1. monoclinic ZnCdTe2 in Cm, no. 8, calculated at 300 K: r2SCAN+rVV10 50% thermal conductivity accumulation frequency at 100 nm grain size 40 1/cm, 90% thermal conductivity accumulation frequency at 100 nm grain size 90 1/cm
2. orthorhombic SnCa3H2 in Cmcm, no. 63, calculated at 600 K: r²SCAN 50% thermal conductivity accumulation frequency at 100 nm grain size 59 1/cm, 90% thermal conductivity accumulation frequency at 100 nm grain size 217 1/cm
3. orthorhombic MnBaO2Br in Cmcm, no. 63, calculated at 300 K: r2SCAN+U 50% thermal conductivity accumulation frequency at 100 nm grain size 93 1/cm, 90% thermal conductivity accumulation frequency at 100 nm grain size 334 1/cm
4. monoclinic MnLaO4 in P2_1/c, no. 14, calculated at 600 K: r2SCAN+U 50% thermal conductivity accumulation frequency at 100 nm grain size 55 1/cm, 90% thermal conductivity accumulation frequency at 100 nm grain size 316 1/cm